When carbon in an interstitial position in α-Al2O3 (q = -2) is calculated with HSE06, the smallest eigenvalue of the on-site force-constant matrix of C is 20.2 eV/Å², the on-site force constant of C along the intermediate principal axis is 30.9 eV/Å² and the on-site IFC of C (stiffest axis) is 36.3 eV/Å².